Within r2SCAN, hexagonal FeAl3N4 (space group #186) is found to have a formation energy of -1.19 eV per atom.
monoclinic La2Ti4O11 (space group #4) was studied in r2SCAN, where its formation energy equals -3.43 eV per atom.
tetragonal Ga3AlN4 (space group #121) was studied in HSE06, where its formation energy equals -0.78 eV per atom.
Within r2SCAN, rhombohedral SnGeTeSe (space group #160) is found to have a formation energy of -0.24 eV per atom.
Nd7Mo7O30 (space group R-3) was studied in r²SCAN+U, where its formation energy equals -2.79 eV per atom.
Within r²SCAN+rVV10, trigonal La2MgS3 (space group #164) is found to have a formation energy of -2.12 eV per atom.
NOF3 (space group P-3m1) was studied in r²SCAN+rVV10, where its formation energy equals -0.59 eV per atom.
tetragonal Mg2SeS (space group #122) was studied in r2SCAN, where its formation energy equals -1.55 eV per atom.